With diffusion Monte Carlo on cohesion (with LDA's fixed nodes, against r2SCAN), we obtain for beta-Li2SO4 a DMC correction to the cohesive energy of -0.04 eV/atom.
Calculations on Ba4MgSi2N6 [Fddd] with diffusion Monte Carlo on cohesion (with LDA's fixed nodes, against r2SCAN+rVV10) yield a DMC correction to the cohesive energy of -0.24 eV/atom.
With diffusion Monte Carlo on cohesion (with LDA's fixed nodes, against r2SCAN+rVV10), we obtain for C6H14N4 [C2/c] a DMC correction to the cohesive energy of -0.03 eV/atom.
Calculations on SrTeO3 [P21/m] with diffusion Monte Carlo on cohesion (with LDA's fixed nodes, against r2SCAN) yield a DMC correction to the cohesive energy of -0.14 eV/atom.